Crystal, Symmetry, Case, Functional, Remark, Result
monoclinic KTlS₃, #9, "N_S (next to 2 S), site fraction 1/18", r2SCAN, -, total spin magnetic moment of the cell 1 Bohr magnetons; largest atomic spin magnetic moment 0.417 Bohr magnetons
monoclinic ordered Mg₀.₄Cd₀.₆Te, #8, "cadmium-site vanadium (site 1 of 2), site fraction 1/9", r2SCAN, -, total spin magnetic moment of the cell 3 Bohr magnetons; largest atomic spin magnetic moment 2.685 Bohr magnetons
monoclinic zinc tungstate, -, "Fe_Zn, site fraction 1/4", LDA, -, total spin magnetic moment of the cell 4 Bohr magnetons; largest atomic spin magnetic moment 3.505 Bohr magnetons
zircon (ZrSiO₄), -, "H_O, site fraction 1/24", WC, -, total spin magnetic moment of the cell 1 Bohr magnetons; largest atomic spin magnetic moment 0.354 Bohr magnetons
tetragonal MgZr₆Al, #123, "Mn_Mg, site fraction 1/4", AM05, doubtful, total spin magnetic moment of the cell 4.157 Bohr magnetons
NaAg3HfS4, P-43m, "neutral Hf vacancy, 36-atom cell", r2SCAN, "doubtful: the moment doesn't fit the electron count, so bands are partly filled on this k-mesh", total spin magnetic moment of the cell 2.445 Bohr magnetons; largest atomic spin magnetic moment 0.295 Bohr magnetons
monoclinic ordered CuBS₀.₅Se₁.₅, #5, "As_S, site fraction 1/4", r2SCAN+D4, "doubtful: the moment doesn't fit the electron count, so bands are partly filled on this k-mesh", total spin magnetic moment of the cell 0.889 Bohr magnetons; largest atomic spin magnetic moment 0.130 Bohr magnetons
cubic Ba₂OsInO₆, #225, "La_Ba, site fraction 1/8", optB86b-vdW, not the ground state, total spin magnetic moment of the cell 11 Bohr magnetons; largest atomic spin magnetic moment 1.852 Bohr magnetons
rhombohedral CsBiSe₂, #166, "Sn_Bi, site fraction 1/7", r2SCAN, -, total spin magnetic moment of the cell 1 Bohr magnetons; largest atomic spin magnetic moment 0.211 Bohr magnetons
monoclinic GaAlBAs₃, #8, "Sn_As (site 1 of 3), site fraction 1/18", HSE06, "doubtful: a missing or small moment may come from starting with too little spin, or none", total spin magnetic moment of the cell 0.000 Bohr magnetons; largest atomic spin magnetic moment 0.000 Bohr magnetons
UAsTe, P4/nmm, "neutral U vacancy, 24-atom cell", HISS, -, total spin magnetic moment of the cell 14.02 Bohr magnetons; largest atomic spin magnetic moment 1.983 Bohr magnetons
monoclinic lutetium pyrosilicate (Lu₂Si₂O₇), #12, "Cr_Si, site fraction 1/6", HLE16, -, total spin magnetic moment of the cell 2 Bohr magnetons; largest atomic spin magnetic moment 2.231 Bohr magnetons
monoclinic Ba₂LaNbO₆, #12, "In_Nb, site fraction 1/4", PBEsol, "doubtful: the moment doesn't fit the electron count, so bands are partly filled on this k-mesh", total spin magnetic moment of the cell 0.712 Bohr magnetons; largest atomic spin magnetic moment 0.139 Bohr magnetons
rhombohedral ZnBi₂MnO₆, #146, "Hᵢ⁰, supercell of 30 atoms", GAM, -, total spin magnetic moment of the cell 10 Bohr magnetons; largest atomic spin magnetic moment 3.708 Bohr magnetons
rhombohedral In₇Te₁₀, #155, "Pb_In (site 1 of 3), site fraction 1/14", WC, doubtful, total spin magnetic moment of the cell 0.185 Bohr magnetons; largest atomic spin magnetic moment 0.023 Bohr magnetons
M-type gadolinium tantalate, #15, "Na_Ta, site fraction 1/4", r2SCAN, doubtful: the cell isn't fully relaxed, total spin magnetic moment of the cell 24 Bohr magnetons; largest atomic spin magnetic moment 6.921 Bohr magnetons
MgSnN2, I-42d, "Ga substituting for Sn, 1 in 8", PBEsol, doubtful, total spin magnetic moment of the cell 0.176 Bohr magnetons; largest atomic spin magnetic moment 0.023 Bohr magnetons
ilmenite-type zinc metasilicate, #148, "In_Si, site fraction 1/8", vdW-DF-cx, -, total spin magnetic moment of the cell 1 Bohr magnetons; largest atomic spin magnetic moment 0.097 Bohr magnetons
tetragonal ordered Mg₀.₆₂₅Cd₀.₃₇₅S, #81, "Cu_Cd (site 1 of 2), site fraction 1/6", r2SCAN, -, total spin magnetic moment of the cell 1 Bohr magnetons; largest atomic spin magnetic moment 0.417 Bohr magnetons
molybdenum trioxide-II, -, "Zn_Mo, doped with 25% zinc", PBEsol+U, -, total spin magnetic moment of the cell 4 Bohr magnetons; largest atomic spin magnetic moment 1.345 Bohr magnetons
tetragonal Ca₂NiN₂, #139, "O_N, site fraction 1/12", r2SCAN, -, total spin magnetic moment of the cell 1 Bohr magnetons; largest atomic spin magnetic moment 1.124 Bohr magnetons
monoclinic Ni₃Se₄O₁₀Cl₂, #12, "Fe_Ni (site 1 of 2), doped with 16.7% iron", AM05+U, not the ground state, total spin magnetic moment of the cell 14 Bohr magnetons; largest atomic spin magnetic moment 3.754 Bohr magnetons
trigonal ordered Cs₀.₅Na₂.₅Bi, #156, "Na_Bi⁰ (11-fold site), supercell of 32 atoms", revPBE0, -, total spin magnetic moment of the cell 0.000 Bohr magnetons; largest atomic spin magnetic moment 0.001 Bohr magnetons
tetragonal Zn₂₅Fe₂Se₂₇, #119, intermediate pair, r2SCAN, -, total spin magnetic moment of the cell 8 Bohr magnetons; largest atomic spin magnetic moment 3.438 Bohr magnetons